Crystal & Symmetry & Method & Result \\
\hline
C$_{9}$H$_{6}$O$_{3}$W & #11 & r2SCAN+rVV10 & binding energy per atom relative to free atoms (SOC included) 5.50 eV/atom \\
ordered VW$_{2.5}$Mo$_{2.5}$ & #12 & r²SCAN & product of resistivity and electron mean free path along the least favourable axis 9.96 ×10⁻¹⁶ Ω m² \\
CuBC4N4 & P-43m & r²SCAN & bulk elastic modulus 68 GPa \\
intermetallic ScMg$_{3}$Pd$_{2}$ & #26 & r²SCAN & avg. Bader charge (Sc) 1.55 e; avg. Bader charge (Mg) 1.46 e; avg. Bader charge (Pd) -2.97 e \\